First-principles data

hydroxylated (-111) surface of monoclinic ZrO2 with 4.5 bridging OH groups per nm², O atom (bonded to C and Hf, and to Zr of the surface) of intact adsorbed Hf(MeCp)2Me(OMe), coverage 0.75 per nm² by PBEsol ΔSCF on r2SCAN+rVV10 geometries (remark: its lab check passed, but had no case like this) -> O 1s binding energy (referenced to the vacuum level of the adsorbate-free surface, calibrated to one measured line) 535.90 eV, O 1s core-level shift with respect to the substrate line 1.08 eV
tetragonal HfSiO4 in I41/amd, #141, manganese interstitial (Mn(i)) by HSE06 (remark: a lower state may be missing; this method missed its lab check) -> highest stable charge state 4 e, lowest value of q among the stable charge states -3 e